{"formula": "tetragonal SnGe (tin germanide)", "sg": "I-4m2", "xc": "MACE-MPA-0 (machine-learned potential)", "enthalpy of mixing ΔH_mix with respect to pure I41/amd tin and I41/amd germanium [meV atom⁻¹]": 27.63}